Computed values

A (001)-oriented surface of CaPd2Ge2 in I4/mmm, #139 (terminated by a half layer of Ca, with Ge beneath) was studied in r²SCAN, where its work function equals 2.30 eV.
A (10-10)-oriented surface of Zr3Ni2PdAl3 in P-62m, #189 (Al-terminated, with Ni beneath) was studied in r²SCAN, where its work function equals 4.56 eV.
Within r²SCAN, the (001) surface of K3Cu2F7 in I4/mmm (ending in F over K) is found to have a work function of 3.43 eV.
The (100) surface of Sc2AuGa2 in P4/mbm (ending in Sc over Ga) was studied in r²SCAN, where its work function equals 3.71 eV.
Within r²SCAN, a (110)-oriented surface of Ni8Ge in I4/mmm, #139 (Ni2Ge-terminated, with 3 Ni beneath) is found to have a work function of 4.77 eV.
A (001)-oriented surface of Sc3PN in Cmcm, #63 (ScP-terminated, with Sc beneath) was studied in r²SCAN, where its work function equals 2.97 eV.
Within r²SCAN, a (001)-oriented surface of Sc2CuAl in P4/mmm, #123 (Cu-terminated, with Sc beneath) is found to have a work function of 4.54 eV.
Within r²SCAN, a (0001)-oriented surface of BaAlGe in P-6m2, #187 (AlGe-terminated, with Ba beneath) is found to have a work function of 4.55 eV.
Within r²SCAN, a (101)-oriented surface of V4Zn5 in I4/mmm, #139 (VZn2-terminated, with VZn2 beneath) is found to have a work function of 3.90 eV.
A (21-30)-oriented surface of Zr6FeTe2 in P-62m, #189 (Zr-terminated, with Zr, Zr, Te, Fe, Zr, a half layer of Zr and Zr beneath) was studied in r²SCAN, where its work function equals 3.54 eV.
A (11-1)-oriented surface of Pd4B in C2/c, #15 (Pd-terminated, with Pd, Pd and PdB beneath) was studied in r²SCAN, where its work function equals 4.43 eV.
A (100)-oriented surface of Ti3Ni4P4 in Pm, #6 (terminated by a half layer of Ti, with Ni and 2 P beneath) was studied in r²SCAN, where its work function equals 3.26 eV.
The (100) surface of CoNiAs4 in P2/m (ending in half a plane of Ni over As) was studied in r²SCAN, where its work function equals 4.69 eV.
A (110)-oriented surface of AlTiN2 in P4/mmm, #123 (AlTiN2-terminated, with AlTiN2 beneath) was studied in r²SCAN, where its work function equals 2.43 eV.
Within r²SCAN, a (100)-oriented surface of Ni2FeO4 in Fd-3m, #227 (Ni2O4-terminated, with Fe beneath) is found to have a work function of 5.77 eV.
A (001)-oriented surface of Sc5TaC4 in C2/m, #12 (Sc-terminated, with Sc and C beneath) was studied in r²SCAN, where its work function equals 3.61 eV.